DFT results

## orthorhombic rubidium chloride (RbCl) (Cmmm), S_Cl, (110)-oriented, in-plane biaxial strain of -1.2%, 1 of 16 sites doped
DFT (PBEsol) results
M_tot per cell: 1 Bohr magnetons

## orthorhombic Zn6S3SeTe2 (Pmm2), H_i×, periodic cell with 24 atoms
hybrid DFT (HSE06) results
remark: doubtful
M_tot per cell: 0.500 Bohr magnetons
maximum local spin moment: 0.109 Bohr magnetons

## orthorhombic Ga6P5As (Pmm2), V_P× (site 1 of 3), periodic cell with 24 atoms
DFT (PBEsol) results
remark: doubtful
M_tot per cell: 0.433 Bohr magnetons
maximum local spin moment: 0.044 Bohr magnetons

## rhombohedral lithium chloride (LiCl) (R-3m), Pb_Li, (111)-oriented, in-plane biaxial strain of +1%, 1 of 16 sites doped
DFT (PBEsol) results
M_tot per cell: 1 Bohr magnetons
maximum local spin moment: 0.180 Bohr magnetons

## trigonal AlGaN2 (P3m1), V_Ga×, periodic cell with 36 atoms
r²SCAN+rVV10 results
M_tot per cell: 3 Bohr magnetons
maximum local spin moment: 0.477 Bohr magnetons

## tetragonal Nb2ScLaO8 (I-4), Cu_i×, periodic cell with 24 atoms
DFT (PBE) results
M_tot per cell: 1 Bohr magnetons

## 3R-molybdenum ditelluride (R3m), V_Mo×, periodic cell with 36 atoms
DFT (r2SCAN) results
M_tot per cell: 2 Bohr magnetons
maximum local spin moment: 0.382 Bohr magnetons

## rhombohedral YLiSe2 (R-3m), Zr_Y, Zr doping level: 25%
revPBE results
remark: doubtful: the moment doesn't fit the electron count, so bands are partly filled on this k-mesh
M_tot per cell: 0.655 Bohr magnetons
maximum local spin moment: 0.373 Bohr magnetons

## trigonal Zn2HgSeTe2 (P3m1), Te_Hg×, periodic cell with 24 atoms
DFT (PBE) results
M_tot per cell: 1.972 Bohr magnetons
maximum local spin moment: 0.451 Bohr magnetons

## 2H-silicon carbide, V_C×, periodic cell with 48 atoms
DFT (r2SCAN) results
M_tot per cell: 2 Bohr magnetons
maximum local spin moment: 0.111 Bohr magnetons

## ScAl3C3 (P63/mmc), neutral Al vacancy (3-fold site), 42-atom cell
DFT (PBEsol) results
remark: doubtful: the moment doesn't fit the electron count, so bands are partly filled on this k-mesh
M_tot per cell: 2.16 Bohr magnetons
maximum local spin moment: 0.282 Bohr magnetons

## Ga4TeSeS2 (P3m1), Bi substituting for Te, 1 in 4
r²SCAN+D4 results
remark: doubtful: the moment doesn't fit the electron count, so bands are partly filled on this k-mesh
M_tot per cell: 0.556 Bohr magnetons
maximum local spin moment: 0.157 Bohr magnetons